Calculated properties

r²SCAN predicts that Ta2Al3 (C2/m) has a calculated band-gap energy (incl. SOC) of 0.00 eV.

r²SCAN predicts that Sr4Al3Ge (Pmm2) has a magnetic moment per atom of 0.1 Bohr magnetons per atom.

r2SCAN+rVV10 gives Hg3CdSe4 (Pmn21) a B/G of 4.20, a longitudinal sound velocity vL of 3.06 km s⁻¹, a shear sound velocity of 1.30 km s⁻¹, a mean sound velocity vm of 1.47 km s⁻¹, a Debye temperature of 142 K and a κL,min of 0.33 W/(m·K).

r2SCAN+rVV10 predicts that NaZr3Te6 (P-3m1) has a cell volume per atom of 30 A^3/atom.

r²SCAN predicts that PbZrV2O8 (P-3m1) has an occupation n_3d per V atom of 2.9, a VBM-referenced center of mass of the occupied V 3d partial DOS of -2.88 eV, an occupation n_2p per O atom of 4.8 and a VBM-referenced center of mass of the occupied O 2p partial DOS of -1.92 eV.

r²SCAN predicts that Sc4PTe2S (P2/m) has a Bader volume averaged over Sc sites of 11.6 Å^3, a Bader volume averaged over P sites of 28.5 Å^3, a Bader volume averaged over Te sites of 35.9 Å^3 and a Bader volume averaged over S sites of 26.4 Å^3.

HSE06 gives NaBa2OsO6 (Fm-3m) a size of the largest magnetic moment inside any osmium atomic sphere of 0.43 Bohr magnetons.

r²SCAN predicts that Mg7Pd2Zn (P3m1) has a λ_dip (reflectance) of 690 nm and a dip reflectance of 68 %.

r²SCAN gives Y4SiAsS2 (P2/m) a ρλ along the worst axis of 26.3 ×10⁻¹⁶ Ω m².

r²SCAN gives HfIrGa (Pnma) an intraband plasma frequency of 4.10 eV, a Fermi velocity vF (rms) of 4.90 ×10⁵ m/s, a ρ·λ of 15.1 ×10⁻¹⁶ Ω m², a minimum plasma frequency of 3.17 eV, a maximum plasma energy ħω_p of 4.57 eV and a figure of merit ρλ along the optimal transport axis of 11.8 ×10⁻¹⁶ Ω m².

r2SCAN shifted to the HSE06 gap predicts that La2Pt2O7 (Fd-3m) has an α_dir(589 nm) of 0.00 per μm and a η_max of an ideal 0.5 μm thick solar cell (direct transitions only) of 3.8 %.

r²SCAN predicts that Sr3TiGe2O9 (P-3m1) has a cell volume per atom of 11 A^3/atom.

r²SCAN predicts that Sc4HfN5 (Immm) has a modulus of rigidity (G) of 179 GPa, a Young's modulus (Y) of 424 GPa, a negative ratio of transverse to axial strain of 0.19, a D_calc of 6.25 g/cm³, a B of 226 GPa and a universal anisotropy index A^U of 0.00.

r²SCAN predicts that Hf3Zr5N8 (R-3m) has a real permittivity ε′ at 633 nm of -15 and an imaginary dielectric function ε2(633 nm) of 1.9.

r²SCAN gives BaPd3Al5 (Cmcm) a zz component of the Ba electric-field-gradient tensor in its principal axis system of 1.43 ×10²¹ V/m², an electric field gradient asymmetry η at the barium nucleus of 0.57, a magnitude of the Ba quadrupole coupling constant of 8.17 MHz and a highest-frequency Ba NQR line of 4.30 MHz.

r2SCAN+U+rVV10 gives CsBaFe2Br8 (P1) a cell volume per atom of 36 A^3/atom.

r2SCAN+rVV10 gives Cu2HgSnTe2S2 (Fmm2) a colour parameter L* of 63, a redness (a*) of -1, a color parameter b* of 1 and a CIELAB chroma of 1.

r²SCAN gives CaYRhGa (Amm2) a reflectance at 450 nm of 49 %, a reflectance at 550 nm of 59 %, a reflectance at 633 nm of 59 % and a reflectance at 650 nm of 60 %.

r2SCAN+rVV10 shifted to the HSE06 gap predicts that Tl2HgNpCl6 (R3) has a n⊥c (λ = 589 nm) of 1.93 and a nc(589 nm) of 2.01.

r2SCAN+U predicts that nickel aluminum oxide (Cm) has a convex hull distance ΔE_hull of 28 meV/atom and a D_calc of 4.49 g/cm³. When NiAl2O4 (spinel, Fd-3m) is measured, the density is 4.45 g/cm³.

r2SCAN+rVV10 predicts that Na5H29I2O24 (P-1) has an in-plane me* of 1.4 m_0, an electron effective mass for density of states calculations of 1.4 m_0, an effective density of states in the conduction band at 300 K of 4e+19 cm⁻³, a splitting between the lowest and second-lowest conduction bands of 0.77 eV, a hole DOS effective mass of 23 m_0 and an effective density of states in the valence band at 300 K of 2.8e+21 cm⁻³.

r²SCAN gives SrMg12 (I4/mmm) an interband part of Im ε(ω) at a photon energy of 3 eV of 3.4 and an interband part of Im ε(ω) at a photon energy of 5 eV of 0.80.

r2SCAN+U gives Sr3CuSb2O9 (C2/m) a zz component of the Cu electric-field-gradient tensor in its principal axis system of 24.0 ×10²¹ V/m², an electric field gradient asymmetry η at the copper nucleus of 0.10, a magnitude of the Cu quadrupole coupling constant of 128 MHz, a highest-frequency Cu NQR line of 64.0 MHz, a zz component of the Sb electric-field-gradient tensor in its principal axis system of 5.32 ×10²¹ V/m² and an electric field gradient asymmetry η at the antimony nucleus of 0.62.

r2SCAN+U shifted to the HSE06 gap predicts that K3ZnMn2F9 (P-3m1) has a n∞ of 1.48, an optical permittivity ε_opt of 2.18, a real refractive index (589 nm) of 1.49, a double refraction at long wavelengths of 0.000, an optical anisotropy Δn (589 nm) of 0.000 and an Abbe number Vd of 76.